r2SCAN meta-GGA predicts that LiTa6O15 (Pmc21) has a magnetic moment per atom of 0.00 μB/atom.